Bi5SbWO12 (P1), +4.5% biaxial strain in the (010) plane, other dimensions held by HSE06 -> calculated band gap 3.49 eV
NbCoGa2 (P4/mmm) by r2SCAN -> calculated band gap 0.00 eV
wurtzite AlN (P63mc) by PBE0 -> calculated band gap 6.51 eV; vs observed: band gap 6.2 eV (wurtzite, 300 K, direct)
Pt₂TiS₆ (C2/m, monoclinic) by r2SCAN -> calculated band gap 0.72 eV
CoCuAl4 (R-3m), on the lattice of PtCuAl4 by MS0 -> calculated band gap 0.00 eV
NiPtGeSi (Pmm2, orthorhombic), at 5 GPa by r2SCAN -> calculated band gap 0.00 eV
Sn₃S₂Se₄ (P3m1, trigonal), +1% uniaxial strain along [0001], other dimensions held by r²SCAN-L -> calculated band gap 0.88 eV
ordered Mg₀.₂Zn₀.₈S (I4̄, tetragonal) by HSE06 -> calculated band gap 3.60 eV
Al₃Co₂ (P3̄m1, trigonal) by PBEsol+DMFT -> calculated band gap 0.00 eV
ordered RuGa₀.₅Al₀.₅ (Fm3̄m, cubic) by LDA (VWN) -> calculated band gap 0.00 eV
RbScSbH (P3m1) by HSE06 -> calculated band gap 2.47 eV
Pd₂MgO₃ (C2/m, monoclinic), on the lattice of MgNi2O3 by PBEsol+DMFT -> calculated band gap 0.00 eV